First-principles data

Crystal & Space group & System & Theory & Remark & Result \\
\hline
Al3AgAs2Se2 & No. 115 & arsenic-on-aluminum antisite defect, Wyckoff position 1d (0, 0, 0.5) & r²SCAN with HSE06 band edges & further charges may be stable & number of unpaired electrons (q = +1) 1; number of unpaired electrons (q = 0) 0.00 \\
tetragonal TiBaO3 & - & titanium-site aluminum & r²SCAN with HSE06 band edges & By its imaginary polar vibration the perfect crystal would distort at 0 K, and these numbers are for the undistorted form & number of unpaired electrons (q = +1) 0.00; number of unpaired electrons (q = 0) 1; number of unpaired electrons (q = -1) 0.00 \\
ordered Mg0.75Hg0.25Te & No. 215 & mercury-site lithium & r²SCAN+rVV10 with HSE06 band edges & further charges may be stable & number of unpaired electrons (q = 0) 1; number of unpaired electrons (q = -1) 0.00 \\
Cs2HfF6 & P-3m1 & F vacancy & r²SCAN with HSE06 band edges & - & number of unpaired electrons (q = +1) 0.00; number of unpaired electrons (q = 0) 1; number of unpaired electrons (q = -1) 0.00 \\
Y2MoO12Se3 & No. 2 & oxygen-site fluorine, 2i position, fractional coordinates 0.08, 0.6, 0.38 & r²SCAN with HSE06 band edges & - & number of unpaired electrons (q = +1) 0.00; number of unpaired electrons (q = 0) 1; number of unpaired electrons (q = -1) 0.00 \\
AgInS2O8 & No. 12 & native oxygen interstitial & r²SCAN with HSE06 band edges & further charges may be stable & number of unpaired electrons (q = 0) 2; number of unpaired electrons (q = -1) 1; number of unpaired electrons (q = -2) 0.00 \\
HfO2 & Pca21 & Cd on Hf's site & r²SCAN with HSE06 band edges & further charges may be stable & number of unpaired electrons (q = 0) 0.00; number of unpaired electrons (q = -1) 1; number of unpaired electrons (q = -2) 0.00 \\
barium aluminum niobium oxide (Ba2AlNbO6) & No. 225 & niobium-site titanium & r²SCAN with HSE06 band edges & - & number of unpaired electrons (q = +1) 0.00; number of unpaired electrons (q = 0) 1; number of unpaired electrons (q = -1) 0.00 \\
strontium tin arsenide (Sr3SnAs4) & No. 62 & arsenic-site germanium, 8d site (0.13, 0.53, 0.96) & r²SCAN+rVV10 with HSE06 band edges & - & number of unpaired electrons (q = +1) 0.00; number of unpaired electrons (q = 0) 1; number of unpaired electrons (q = -1) 0.00 \\
beta-TaON & - & tantalum-site tungsten & r²SCAN with HSE06 band edges & - & number of unpaired electrons (q = +1) 0.00; number of unpaired electrons (q = 0) 1; number of unpaired electrons (q = -1) 2 \\
Ag2Ta4O11 & R-3c & Ag on Ta's site, site 6b at 0 0 0 & r²SCAN with HSE06 band edges & further charges may be stable & number of unpaired electrons (q = +4) 2; number of unpaired electrons (q = -2) 0.00; number of unpaired electrons (q = -3) 1; number of unpaired electrons (q = -4) 0.00 \\
ilmenite-type SnTiO3 & No. 148 & native tin interstitial & r²SCAN+rVV10 with HSE06 band edges & further charges may be stable & number of unpaired electrons (q = +2) 0.00; number of unpaired electrons (q = +1) 1 \\
SnBeAsP & No. 24 & vacancy on the phosphorus sublattice & r²SCAN with HSE06 band edges & - & number of unpaired electrons (q = +1) 0.00; number of unpaired electrons (q = 0) 1; number of unpaired electrons (q = -1) 0.00 \\
Y3Au3Sb4 & I-43d & interstitial Y & r²SCAN with HSE06 band edges & - & number of unpaired electrons (q = +3) 2; number of unpaired electrons (q = 0) 1 \\
Hf3SiO8 & No. 121 & hafnium-site niobium, Wyckoff position 4d (0, 0.5, 0.25) & r²SCAN with HSE06 band edges & further charges may be stable & number of unpaired electrons (q = +1) 0.00; number of unpaired electrons (q = 0) 1; number of unpaired electrons (q = -1) 2; number of unpaired electrons (q = -3) 0.00 \\
Ru3Al2Si3 & P-1 & Ru on Al's site, site 2i at 0.05 0.64 0.27 & r²SCAN with HSE06 band edges & - & number of unpaired electrons (q = 0) 1; number of unpaired electrons (q = -2) 1 \\